DFT results

MnNa$_{2}$O$_{2}$ (space group C2/c, #15) / r2SCAN+U / K$_{0}$: 65 GPa
cadmium pyroborate (space group P$\bar{1}$, #2) / r²SCAN / K$_{0}$: 110 GPa
ZnFe$_{3}$Nb$_{2}$ (space group P6$_{3}$/mmc, #194) / r²SCAN / K$_{0}$: 167 GPa
Cu$_{2}$Pd$_{8}$Fe (space group C2/m, #12) / r²SCAN / K$_{0}$: 180 GPa
Ga$_{2}$CuNi$_{3}$Zr$_{2}$ (space group P3m1, #156) / r²SCAN / K$_{0}$: 158 GPa
InGeMoO6 (space group P42nm) / r2SCAN+U / K$_{0}$: 231 GPa
BaIr2GaB (space group I4mm) / r²SCAN / K$_{0}$: 82 GPa
ZnIr$_{4}$Sc$_{5}$ (space group P4/mmm, #123) / r²SCAN / K$_{0}$: 148 GPa
Sr4OBr6 (space group P63mc) / r2SCAN+rVV10 / K$_{0}$: 36 GPa
C$_{10}$H$_{10}$BaO$_{8}$S$_{2}$ (space group C2/c, #15) / r2SCAN+rVV10 / K$_{0}$: 28 GPa
GaLaN (space group Cmcm, #63) / r²SCAN / K$_{0}$: 101 GPa
Al$_{4}$AuAg$_{3}$Sr$_{2}$ (space group P$\bar{4}$m2, #115) / r²SCAN / K$_{0}$: 66 GPa
InF$_{2}$ (space group C2/c, #15) / r²SCAN / K$_{0}$: 28 GPa
CoNdSi (space group P4/nmm, #129) / r²SCAN / K$_{0}$: 68 GPa
Zr$_{3}$LaBa$_{4}$O$_{12}$ (space group Im$\bar{3}$m, #229) / r²SCAN / K$_{0}$: 130 GPa
Ag$_{3}$CaBa$_{2}$Sb$_{4}$ (space group P$\bar{4}$m2, #115) / r2SCAN+rVV10 / K$_{0}$: 51 GPa
AgK$_{3}$ (space group Fm$\bar{3}$m, #225) / r²SCAN / K$_{0}$: 7 GPa
Cs2NaInBi2 (space group Ibam) / r2SCAN+rVV10 / K$_{0}$: 17 GPa
ScPd7Ga2 (space group I4/mmm) / r²SCAN / K$_{0}$: 151 GPa
Ni$_{4}$Ti$_{2}$HfAs$_{4}$ (space group Pm, #6) / r²SCAN / K$_{0}$: 152 GPa
ordered Hf$_{0.5}$Zr$_{0.5}$Ge (space group Pmc2$_{1}$, #26) / r²SCAN / K$_{0}$: 135 GPa
Ir$_{3}$La$_{2}$Ca$_{3}$O$_{14}$ (space group C2/m, #12) / r²SCAN / K$_{0}$: 152 GPa
MnF$_{5}$ (space group P2$_{1}$, #4) / r2SCAN+U+rVV10 / K$_{0}$: 16 GPa
Co$_{2}$La$_{2}$SiC (space group Immm, #71) / r²SCAN / K$_{0}$: 99 GPa